- CrSi2-type HfSn2: r2SCAN meta-GGA d_NN(Hf–Sn) 3.00 angstrom
- TiSbSe3 (Pnma): r²SCAN+rVV10 d_NN(Ti–Se) 2.51 angstrom, d_NN(Sb–Se) 2.65 angstrom
- Sr2NiTaO6 (Fm-3m): r²SCAN+U d_NN(Ni–O) 1.96 angstrom, d_NN(Ta–O) 1.97 angstrom, d_NN(Sr–O) 2.78 angstrom
- Y2HfNbN4 (P2/m): r2SCAN meta-GGA d_NN(Hf–N) 2.25 angstrom, d_NN(Nb–N) 2.26 angstrom, d_NN(Y–N) 2.40 angstrom
- ScNbPt6 (P4/mmm): r2SCAN meta-GGA d_NN(Nb–Pt) 2.78 angstrom, smallest platinum–platinum separation d_min 2.78 angstrom, d_NN(Sc–Pt) 2.81 angstrom
- RbTl2MnBr6 (P1): r²SCAN+U+rVV10 d_NN(Mn–Br) 2.46 angstrom, d_NN(Tl–Br) 3.16 angstrom, d_NN(Rb–Br) 3.21 angstrom
- C8H12BrNO3 (P1): r²SCAN+rVV10 d_NN(C–H) 1.08 angstrom, d_NN(O–N) 1.27 angstrom, d_NN(C–O) 1.42 angstrom, d_NN(C–Br) 1.95 angstrom
- C5H5Ag2Cl2NS (P21/c): r²SCAN+rVV10 d_NN(Ag–Cl) 2.48 angstrom
- MnPd12Pt3 (P4/mmm): r2SCAN meta-GGA d_NN(Mn–Pd) 2.75 angstrom, smallest palladium–palladium separation d_min 2.75 angstrom, d_NN(Pd–Pt) 2.76 angstrom
- ordered Sr0.5Ca0.5Ag (Amm2): r2SCAN meta-GGA smallest silver–silver separation d_min 2.86 angstrom, d_NN(Ca–Ag) 3.20 angstrom, d_NN(Sr–Ag) 3.29 angstrom
- Na3HoI6 (C2): r²SCAN+rVV10 d_NN(Ho–I) 3.02 angstrom, d_NN(Na–I) 3.14 angstrom
- CsFeF3 (Cmmm): r²SCAN+U d_NN(Fe–F) 2.12 angstrom, d_NN(Cs–F) 2.96 angstrom